{"compound": "diamond cubic silicon", "space_group": "Fd-3m", "system": "Ta_Si defect", "method": "r2SCAN with HSE06 band edges", "highest stable charge [e]": 1, "lowest stable charge [e]": -1}
{"compound": "interstitial H in amorphous In-Ga-Zn-O with an In:Ga:Zn atomic ratio of 2:1:2", "system": "charge state +1, OH group bound to Ga (1.86 Å) and Zn (2.00 Å) through O, H···O distance to the next O 2.15 Å", "method": "r2SCAN", "remark": "a learned potential made the glass; this method's wavenumbers just missed their lab check", "harmonic O-H stretch wavenumber [cm-1]": 3581, "O-H bond length [Å]": 0.975, "Bader charge of H [e]": 0.61}
{"compound": "β-silicon nitride", "system": "Mg_Si defect, charge 0, spin 1, about Cs symmetry, nucleus: N with 3 Si at 1.74 to 1.77 Å, 2.84 Å from the atom with the most spin, mean of 2 alike", "method": "r2SCAN on HSE06 geometries", "quadrupole coupling eQVzz/h of ¹⁴N [MHz]": -1.37, "net spin on the atom (in its Voronoi cell) [electrons]": 0.099}
{"compound": "rutile GeO2", "space_group": "P42/mnm", "system": "Ga on Ge's site", "method": "r2SCAN", "Bader charge of the Ga atom (defect charge -1) [e]": 2.08}